First-principles data

crystal  space group  functional  result
Ca2Ni3O8  C2/m  r2SCAN+U shifted to the HSE06 gap  refractive index n (λ → ∞) 2.51; optical dielectric constant 6.31; refractive index at a wavelength of 589 nm 2.76; long-wavelength Δn 0.280; Δn(589 nm) 0.364; lowest photon energy with direct absorption coefficient α_dir ≥ 1 μm⁻¹ 2.71 eV
C6H13O3PSe  Cc  r2SCAN+rVV10 shifted to the HSE06 gap  refractive index n (λ → ∞) 1.63; optical dielectric constant 2.65; refractive index at a wavelength of 589 nm 1.65; long-wavelength Δn 0.029; Δn(589 nm) 0.031; Abbe's number 50